{"formula": "BaEu2Mn2O7", "sg": "Cmcm, no. 63", "xc": "r2SCAN+U", "V_zz(Ba) [×10²¹ V/m²]": 7.04, "barium electric field gradient (EFG) asymmetry parameter": 0.05, "magnitude of the Ba quadrupole coupling constant [MHz]": 40.2, "max. NQR freq. (Ba) [MHz]": 20.1, "V_zz(Mn) [×10²¹ V/m²]": 1.69, "manganese electric field gradient (EFG) asymmetry parameter": 0.08}
{"formula": "K2(H6TeO6)(NO3)2·2H2O", "sg": "P21/c, no. 14", "xc": "r2SCAN meta-GGA", "V_zz(K) [×10²¹ V/m²]": 0.69, "potassium electric field gradient (EFG) asymmetry parameter": 0.64, "magnitude of the K quadrupole coupling constant [MHz]": 1.01, "max. NQR freq. (K) [MHz]": 0.540, "V_zz(N) [×10²¹ V/m²]": 0.42, "nitrogen electric field gradient (EFG) asymmetry parameter": 0.39}
{"formula": "BMnY", "sg": "P4/nmm, no. 129", "xc": "r2SCAN+rVV10", "V_zz(B) [×10²¹ V/m²]": 0.72, "boron electric field gradient (EFG) asymmetry parameter": 0.00, "magnitude of the B quadrupole coupling constant [MHz]": 0.704, "max. NQR freq. (B) [MHz]": 0.352}
{"formula": "Ga3MnTi4", "sg": "Pmm2, no. 25", "xc": "r2SCAN meta-GGA", "V_zz(Mn) [×10²¹ V/m²]": 1.72, "manganese electric field gradient (EFG) asymmetry parameter": 0.19, "magnitude of the Mn quadrupole coupling constant [MHz]": 13.7, "max. NQR freq. (Mn) [MHz]": 4.08}
{"formula": "Cl3Cs3I4Sn2", "sg": "Imm2, no. 44", "xc": "r2SCAN+rVV10", "V_zz(Sn) [×10²¹ V/m²]": -4.14, "tin electric field gradient (EFG) asymmetry parameter": 0.87}
{"formula": "MgIn2Al", "sg": "P4mm", "xc": "r2SCAN meta-GGA", "V_zz(Mg) [×10²¹ V/m²]": 0.13, "magnesium electric field gradient (EFG) asymmetry parameter": 0.00, "magnitude of the Mg quadrupole coupling constant [MHz]": 0.630, "max. NQR freq. (Mg) [MHz]": 0.189, "V_zz(Al) [×10²¹ V/m²]": -0.39, "aluminum electric field gradient (EFG) asymmetry parameter": 0.00}
{"formula": "Y2CrNiSi2C", "sg": "Cm", "xc": "r2SCAN meta-GGA", "V_zz(Cr) [×10²¹ V/m²]": -3.89, "chromium electric field gradient (EFG) asymmetry parameter": 0.28, "magnitude of the Cr quadrupole coupling constant [MHz]": 14.1, "max. NQR freq. (Cr) [MHz]": 7.15, "V_zz(Ni) [×10²¹ V/m²]": 1.56, "nickel electric field gradient (EFG) asymmetry parameter": 0.10}
{"formula": "MoPt", "sg": "Pmma, no. 51", "xc": "r2SCAN meta-GGA", "V_zz(Mo) [×10²¹ V/m²]": -5.30, "molybdenum electric field gradient (EFG) asymmetry parameter": 0.19, "magnitude of the Mo quadrupole coupling constant [MHz]": 2.82, "max. NQR freq. (Mo) [MHz]": 0.840}
{"formula": "K2Pd(OH)6", "sg": "R-3", "xc": "r2SCAN meta-GGA", "V_zz(K) [×10²¹ V/m²]": -0.75, "potassium electric field gradient (EFG) asymmetry parameter": 0.00, "magnitude of the K quadrupole coupling constant [MHz]": 1.09, "max. NQR freq. (K) [MHz]": 0.547, "V_zz(O) [×10²¹ V/m²]": -14.0, "oxygen electric field gradient (EFG) asymmetry parameter": 0.57}
{"formula": "Cs2F5OV", "sg": "I4mm, no. 107", "xc": "r2SCAN meta-GGA", "V_zz(Cs) [×10²¹ V/m²]": -3.14, "cesium electric field gradient (EFG) asymmetry parameter": 0.39, "magnitude of the Cs quadrupole coupling constant [MHz]": 0.260, "max. NQR freq. (Cs) [MHz]": 0.055, "V_zz(V) [×10²¹ V/m²]": -9.29, "vanadium electric field gradient (EFG) asymmetry parameter": 0.00}
{"formula": "Rh2TiZn", "sg": "P4/mmm, no. 123", "xc": "r2SCAN meta-GGA", "V_zz(Ti) [×10²¹ V/m²]": 2.15, "titanium electric field gradient (EFG) asymmetry parameter": 0.00, "magnitude of the Ti quadrupole coupling constant [MHz]": 12.8, "max. NQR freq. (Ti) [MHz]": 2.75, "V_zz(Rh) [×10²¹ V/m²]": -6.66, "rhodium electric field gradient (EFG) asymmetry parameter": 0.00}
{"formula": "Au9CuMg2", "sg": "P4/mmm, no. 123", "xc": "r2SCAN meta-GGA", "V_zz(Mg) [×10²¹ V/m²]": 0.02}
{"formula": "Ga3Ge4La2", "sg": "Cmce, no. 64", "xc": "r2SCAN meta-GGA", "V_zz(La) [×10²¹ V/m²]": 1.97, "lanthanum electric field gradient (EFG) asymmetry parameter": 0.46, "magnitude of the La quadrupole coupling constant [MHz]": 9.82, "max. NQR freq. (La) [MHz]": 2.06}
{"formula": "BaGa2Si2", "sg": "Pnma", "xc": "r2SCAN meta-GGA", "V_zz(Ba) [×10²¹ V/m²]": -1.42, "barium electric field gradient (EFG) asymmetry parameter": 0.78, "magnitude of the Ba quadrupole coupling constant [MHz]": 8.13, "max. NQR freq. (Ba) [MHz]": 4.45}
{"formula": "Ga2TeS2", "sg": "Cc", "xc": "r2SCAN+rVV10", "V_zz(Te) [×10²¹ V/m²]": -24.5, "tellurium electric field gradient (EFG) asymmetry parameter": 0.26}
{"formula": "Fe2Pd8Zn", "sg": "C2/m, no. 12", "xc": "r2SCAN meta-GGA", "V_zz(Fe) [×10²¹ V/m²]": -1.62, "iron electric field gradient (EFG) asymmetry parameter": 0.61, "V_zz(Zn) [×10²¹ V/m²]": -1.79, "zinc electric field gradient (EFG) asymmetry parameter": 0.11, "magnitude of the Zn quadrupole coupling constant [MHz]": 5.28, "max. NQR freq. (Zn) [MHz]": 1.58}
{"formula": "AgHI", "sg": "C2/m, no. 12", "xc": "r2SCAN+rVV10", "V_zz(I) [×10²¹ V/m²]": 19.4, "iodine electric field gradient (EFG) asymmetry parameter": 0.01, "magnitude of the I quadrupole coupling constant [MHz]": 323, "max. NQR freq. (I) [MHz]": 96.8}
{"formula": "B2Br8RbTl", "sg": "R-3, no. 148", "xc": "r2SCAN+rVV10", "V_zz(Rb) [×10²¹ V/m²]": 0.28, "rubidium electric field gradient (EFG) asymmetry parameter": 0.00, "magnitude of the Rb quadrupole coupling constant [MHz]": 0.919, "max. NQR freq. (Rb) [MHz]": 0.460, "V_zz(Tl) [×10²¹ V/m²]": -7.60, "thallium electric field gradient (EFG) asymmetry parameter": 0.00}
{"formula": "Ta2Nb3Ru2", "sg": "C2/m", "xc": "r2SCAN meta-GGA", "V_zz(Ta) [×10²¹ V/m²]": 6.95, "tantalum electric field gradient (EFG) asymmetry parameter": 0.29, "magnitude of the Ta quadrupole coupling constant [MHz]": 533, "max. NQR freq. (Ta) [MHz]": 113, "V_zz(Ru) [×10²¹ V/m²]": 4.56, "ruthenium electric field gradient (EFG) asymmetry parameter": 0.54}
{"formula": "AlCr8HfNb2", "sg": "R3m, no. 160", "xc": "r2SCAN meta-GGA", "V_zz(Hf) [×10²¹ V/m²]": -5.26, "hafnium electric field gradient (EFG) asymmetry parameter": 0.00, "magnitude of the Hf quadrupole coupling constant [MHz]": 428, "max. NQR freq. (Hf) [MHz]": 91.8, "V_zz(Al) [×10²¹ V/m²]": -0.19, "aluminum electric field gradient (EFG) asymmetry parameter": 0.00}
{"formula": "BaFe2GeN2", "sg": "P21/m", "xc": "r2SCAN meta-GGA", "V_zz(Ba) [×10²¹ V/m²]": 6.50, "barium electric field gradient (EFG) asymmetry parameter": 0.78, "magnitude of the Ba quadrupole coupling constant [MHz]": 37.1, "max. NQR freq. (Ba) [MHz]": 20.3, "V_zz(Fe) [×10²¹ V/m²]": -3.95, "iron electric field gradient (EFG) asymmetry parameter": 0.29}
{"formula": "Ba3GaPd3", "sg": "C2/m, no. 12", "xc": "r2SCAN meta-GGA", "V_zz(Ga) [×10²¹ V/m²]": 6.42, "gallium electric field gradient (EFG) asymmetry parameter": 0.04, "magnitude of the Ga quadrupole coupling constant [MHz]": 26.6, "max. NQR freq. (Ga) [MHz]": 13.3}
{"formula": "Ag2Mg15Sr2", "sg": "R-3m, no. 166", "xc": "r2SCAN meta-GGA", "V_zz(Sr) [×10²¹ V/m²]": 0.40, "strontium electric field gradient (EFG) asymmetry parameter": 0.00, "magnitude of the Sr quadrupole coupling constant [MHz]": 2.96, "max. NQR freq. (Sr) [MHz]": 0.493, "V_zz(Ag) [×10²¹ V/m²]": 1.28, "silver electric field gradient (EFG) asymmetry parameter": 0.00}
{"formula": "MgS4SnTl2", "sg": "I-42m, no. 121", "xc": "r2SCAN+rVV10", "V_zz(Tl) [×10²¹ V/m²]": -3.11, "thallium electric field gradient (EFG) asymmetry parameter": 0.51, "V_zz(Mg) [×10²¹ V/m²]": -1.01, "magnesium electric field gradient (EFG) asymmetry parameter": 0.00, "magnitude of the Mg quadrupole coupling constant [MHz]": 4.85, "max. NQR freq. (Mg) [MHz]": 1.45}
{"formula": "ClMn3Na2O14P4Rb", "sg": "C2/c, no. 15", "xc": "r2SCAN+U", "V_zz(Rb) [×10²¹ V/m²]": 3.86, "rubidium electric field gradient (EFG) asymmetry parameter": 0.65, "magnitude of the Rb quadrupole coupling constant [MHz]": 12.5, "max. NQR freq. (Rb) [MHz]": 6.66, "V_zz(Na) [×10²¹ V/m²]": -0.93, "sodium electric field gradient (EFG) asymmetry parameter": 0.30}
{"formula": "Mg2Pt2Sn", "sg": "Immm, no. 71", "xc": "r2SCAN meta-GGA", "V_zz(Mg) [×10²¹ V/m²]": -0.92, "magnesium electric field gradient (EFG) asymmetry parameter": 0.73, "magnitude of the Mg quadrupole coupling constant [MHz]": 4.41, "max. NQR freq. (Mg) [MHz]": 1.22, "V_zz(Sn) [×10²¹ V/m²]": 30.7, "tin electric field gradient (EFG) asymmetry parameter": 0.55}
{"formula": "Al2CCrTa3", "sg": "Fd-3m, no. 227", "xc": "r2SCAN meta-GGA", "V_zz(Ta) [×10²¹ V/m²]": -20.4, "tantalum electric field gradient (EFG) asymmetry parameter": 0.68, "magnitude of the Ta quadrupole coupling constant [MHz]": 1567, "max. NQR freq. (Ta) [MHz]": 320, "V_zz(Cr) [×10²¹ V/m²]": 1.45, "chromium electric field gradient (EFG) asymmetry parameter": 0.00}
{"formula": "BaLi2MgO8P2", "sg": "P-3, no. 147", "xc": "r2SCAN meta-GGA", "V_zz(P) [×10²¹ V/m²]": -0.41, "phosphorus electric field gradient (EFG) asymmetry parameter": 0.00}
{"formula": "AuZnZr2", "sg": "P4/mmm, no. 123", "xc": "r2SCAN meta-GGA", "V_zz(Zr) [×10²¹ V/m²]": 0.67, "zirconium electric field gradient (EFG) asymmetry parameter": 0.00, "magnitude of the Zr quadrupole coupling constant [MHz]": 2.84, "max. NQR freq. (Zr) [MHz]": 0.853, "V_zz(Zn) [×10²¹ V/m²]": -2.60, "zinc electric field gradient (EFG) asymmetry parameter": 0.00}
{"formula": "BaCoGa2", "sg": "Cmcm, no. 63", "xc": "r2SCAN meta-GGA", "V_zz(Ba) [×10²¹ V/m²]": 13.5, "barium electric field gradient (EFG) asymmetry parameter": 0.92, "magnitude of the Ba quadrupole coupling constant [MHz]": 77.0, "max. NQR freq. (Ba) [MHz]": 43.6, "V_zz(Co) [×10²¹ V/m²]": 2.44, "cobalt electric field gradient (EFG) asymmetry parameter": 0.69}
{"formula": "Cl5ORb2U", "sg": "I4mm, no. 107", "xc": "r2SCAN+U", "V_zz(Rb) [×10²¹ V/m²]": 0.60, "rubidium electric field gradient (EFG) asymmetry parameter": 0.25, "magnitude of the Rb quadrupole coupling constant [MHz]": 1.92, "max. NQR freq. (Rb) [MHz]": 0.971, "V_zz(O) [×10²¹ V/m²]": -0.035, "oxygen electric field gradient (EFG) asymmetry parameter": 0.00}
{"formula": "Al3Cu2Hf2NiY", "sg": "Amm2, no. 38", "xc": "r2SCAN meta-GGA", "V_zz(Ni) [×10²¹ V/m²]": -2.60, "nickel electric field gradient (EFG) asymmetry parameter": 0.56, "magnitude of the Ni quadrupole coupling constant [MHz]": 10.2, "max. NQR freq. (Ni) [MHz]": 5.35, "V_zz(Cu) [×10²¹ V/m²]": -3.21, "copper electric field gradient (EFG) asymmetry parameter": 0.23}